Computed values

At the r2SCAN+U level, Sr7CaMn3Ti5O24 (Cm) shows a hole mass (along b) of 1.2 m_e, a hole mass (along a) of 1.2 m_e and a hole mass (along c) of 20 m_e.
At the r²SCAN level, Pr₄Mg₅Ge₆ (No. 36) shows a shear modulus of 48.5 GPa, a Young's modulus of 116 GPa, a Poisson ratio of 0.20, a density of 5.18 g/cm³, a hydrostatic bulk modulus of 63.3 GPa and a universal anisotropy index of 0.06.
According to r²SCAN, Y₃Ni₇As₄ (No. 12) has a states at the Fermi level of 0.61 per eV per atom.
At the r²SCAN level, Ba2Ga3Al (Cm) shows an interband ε2 (0.5 eV) of 29, an interband ε2 (0.75 eV) of 22, an interband ε2 (1 eV) of 18, an interband ε2 (1.25 eV) of 27, an interband ε2 (1.5 eV) of 33 and an interband ε2 (2 eV) of 30.
According to r²SCAN, HfZrRh₂Sb₂ (No. 160) has an energy above hull of 0.0 meV/atom, a cohesive energy of 5.77 eV/atom, a density of 9.64 g/cm³ and a formation energy with spin-orbit coupling of -1.094 eV/atom.
At the r2SCAN+rVV10 level, Cs₃TiTe₃ (No. 12) shows an electrons per atom (filled shells, Te 5p) of 5.0 and a band centre from the valence band top (filled shells, Te 5p) of -2.30 eV.
According to r²SCAN, La₂Au₄Zn₃Ga (No. 115) has a formation energy of -0.6 eV/atom.
At the r²SCAN level, BaAg₃Au (No. 107) shows a unscreened plasma energy of free electrons of 4.49 eV, a least unscreened plasma energy over polarisations of 4.07 eV, a lowest plasmon of 7.63 eV, a plasmonic quality −ε1/ε2 at 633 nm of 0.74, a sunlight absorbed by an opaque piece of 36 % and a daylight through a 10 nm film of 43 %.
At the r2SCAN+rVV10 shifted to the HSE06 gap level, RbPbI₂F (No. 123) shows a refractive index at 589 nm (across c) of 2.73 and a refractive index at 589 nm (along c) of 1.85.
According to r2SCAN+rVV10, K₄Y₃PuSe₈ (No. 166) has a sizes of spin moments (with spin-orbit coupling, Pu) of 4.64 μB and a net spin moment (with spin-orbit coupling) of 4.85 μB per formula unit.
According to r²SCAN, MoRu₃ (No. 194) has a unscreened plasma energy of free electrons of 6.08 eV, a least unscreened plasma energy over polarisations of 5.28 eV, a lowest plasmon of 10.97 eV, a sunlight absorbed by an opaque piece of 31 %, a daylight through a 10 nm film of 9 % and a width of hyperbolic range of 0.00 eV.
At the HSE level, Na₄U₃HfN₈ (No. 166) shows a calculated band gap of 2.5 eV.